Simulation summary

InGaZnO₄ in a low-density amorphous state at 5.24 g/cm³, Ga atom (bonded to 4 O; 2.42 Å from the defect) at interstitial H (charge +1; as a hydroxyl; nearest metals Ga at 2.4 Å, Ga at 2.5 Å, Ga at 2.5 Å, Ga at 2.6 Å and Zn at 2.8 Å) / LAK on r2SCAN geometries (remark: such values missed their lab check; a learned potential made the glass) / ⁷¹Ga quadrupole coupling C_Q (eQV_zz/h): -9.9 MHz